Simulation summary

Formula & Space group & Functional & Calculated largest gap near E$_{F}$ [eV] & Calculated highest occupied to lowest unoccupied eigenvalue gap [eV] \\
\hline
SnGe7SSe7 & Pm & r²SCAN+rVV10 & 0.877 & 0.877 \\